Computed values

formula; symmetry; system; functional; remark; result
Si2SnGe; No. 25; SL with (m, n) = (2, 2); LDA; -; density of states N(E) averaged over approximately E_F ± 0.4 eV 0.075 states/eV per atom
Fe2Co2PdPtNi2; No. 160; SL with (m, n) = (1, 1); PBEsol; -; "density of states N(E) averaged over approximately E_F ± 0.4 eV 1.255 states/eV per atom; DOS spin polarization near E_F -65.13 %; maximum local spin moment 2.819 μB"
TiNbC; P3m1; -; RPBE; doubtful: it includes the strain energy of another functional's geometry; heat of formation -0.6 eV atom⁻¹
Hf2ZrCBN; Pm; 1 + 1 superlattice; PBEsol; -; theoretical energy gap 0.0 eV
Lu2Au2SnGe; No. 156; SL with (m, n) = (2, 2); LDA; -; heat of formation -0.8 eV atom⁻¹
Pd2PbGe; Pmn21; -; LDA; -; heat of formation -0.4 eV atom⁻¹
HfSSe; -; sheet, two layers, parallel, S over Hf; LDA; -; interlayer binding energy of the bilayer 0.153 J/m²
PtNiGe2; No. 26; -; PBE; -; "lattice parameter a 3.608 Å; unit-cell parameter b 6.077 Å; c lattice constant 5.584 Å; mass per unit volume 10.83 g/cm³; ⟨d_NN⟩ 2.426 Å; mean nearest-neighbour (NN) distance of platinum for a coordination number of 10 2.734 Å"
InGaSeTe; -; 2D slab, bilayer, one layer rotated by 180°, Te at the hollow site; optB88-vdW; doubtful; conduction band minimum below the vacuum level 4.9 eV
BaSrO4; Pmmn; 2 + 2 superlattice; PBEsol; -; heat of formation -2.0 eV atom⁻¹
TiGaAl2Sb2As2; No. 25; SL with (m, n) = (4, 4); PBE; -; heat of formation -0.2 eV atom⁻¹
ZrSnSe2S2; No. 6; SL with (m, n) = (1, 1); PBE+D3(BJ); -; cell volume per atom 24 Å^3/atom